When Ga4Al2PAs5 (Cm) (biaxially strained by -1.5% in the (100) plane) is calculated with DFT-PBEsol, the hole effective mass mh* harmonically averaged over directions is 0.157 m₀, the E_strained − E_unstrained is 5.494 meV/atom and the average in-plane stress (σxx + σyy)/2 (tensile > 0) is -2.599 GPa. We ran DFT (r2SCAN) on fcc aluminium and found that its bulk modulus B is 93 GPa. When it is measured, the bulk modulus is 75 GPa (293 K). We ran DFT-PBE on In2GaAlS6 (R3) and found that its bulk modulus B is 79 GPa. We ran DFT-PBE on PbHg2Zn2O5 (C2/m) (remark: doubtful) and found that its conventional-cell β is 133.4 °.